First-principles data

[DFT-r2SCAN] strontium palladium oxide SrPd₃O₆ in Cmmm, 300 K: median free path (heat carriers) = 160 nm, median speed (heat carriers) = 3.1 km/s, median lifetime (heat carriers) = 41 ps
[r²SCAN + SOC] Ba2MgAs2 in Cmc21, holes (remark: The undoped crystal's own electrons and holes change the coefficient by 10 μV/K or more up to 10¹⁸ per cm³ at 900 K, and the second set's often at heavier doping and lower temperature too. Those values hang on the gap, and on giving electrons and holes the same relaxation time. r2SCAN usually makes a gap too narrow. HSE06 gives these bands a gap of 1.40 eV): Seebeck coefficient at 300 K (doping 1e+18 per cm³) = 448 μV/K, Seebeck coefficient at 300 K (doping 1e+19 per cm³) = 258 μV/K, Seebeck coefficient at 300 K (doping 1e+20 per cm³) = 112 μV/K, Seebeck coefficient at 300 K (doping 1e+21 per cm³) = 38 μV/K
[HSE06 + SOC] barium strontium magnesium phosphide BaSrMgP₂ in Cmc2₁, holes: highest power factor over relaxation time (with a coefficient of at least 100 microvolt per K, 300 K) = 5.8 ×10¹⁰ W/(m K² s)
[r²SCAN and r²SCAN+rVV10] CsSmGeS₄ in P2₁2₁2₁ (remark: signs depend on the cell's orientation): Pockels coefficient (r52) = -0.71 pm/V, Pockels coefficient (r41) = -0.26 pm/V, Pockels coefficient (r63) = -0.25 pm/V
[r²SCAN and PBEsol+U] lanthanum aluminum chromium sulfide La₃AlCrS₇ in P2₁ (remark: signs depend on the cell's orientation): piezoelectric strain coefficient (d14) = 3.2 pC/N, piezoelectric strain coefficient (d16) = 2.7 pC/N, piezoelectric strain coefficient (d21) = 12.9 pC/N, piezoelectric strain coefficient (d22) = -29.6 pC/N, piezoelectric strain coefficient (d23) = 11.7 pC/N, piezoelectric strain coefficient (d25) = -0.9 pC/N
[r²SCAN+rVV10] BaCaZnAs2 in Cmc21: mean on site force constant (Ba) = 66 N/m, mean on site force constant (Ca) = 88 N/m, mean on site force constant (Zn) = 71 N/m, mean on site force constant (As) = 99 N/m
[DFT-r2SCAN] Ag2Ga2SeS3 in C2: mean on site force constant (Ag) = 46 N/m, mean on site force constant (Ga) = 169 N/m, mean on site force constant (Se) = 138 N/m, mean on site force constant (S) = 145 N/m
[DFT-r2SCAN] lithium iron nitride in Ibam, 600 K: cubic forces at classical thermal displacements percent of harmonic = 26, four phonon percent of heat carrying phonons scattering = 15, tunnelling percent of conductivity = 14